Computed values

We ran RPBE//r2SCAN+rVV10 on the reaction HfH* + F* + H2(g) → HfH2* + HF(g) at a top Hf atom (originally bonded to 6 F) on amorphous-phase HfOF2 (1.39 nm² surface cell) (remark: not checked against measurements; one site of one small amorphous model) and found that its reaction energy of the ligand's uptake is 1.78 eV.
We ran r2SCAN+rVV10 on the reaction Cu* + Cl* + Htfac(g) → Cu(tfac)* + HCl(g) (tfac = trifluoroacetylacetonate) at a top Cu atom (originally bonded to 3 Cl) on CuCl surface with (110) orientation (1.60 nm² surface cell) (remark: not checked against measurements; the whole slab distorted, so it may not be the real surface) and found that its reaction energy of the ligand's uptake is 0.53 eV.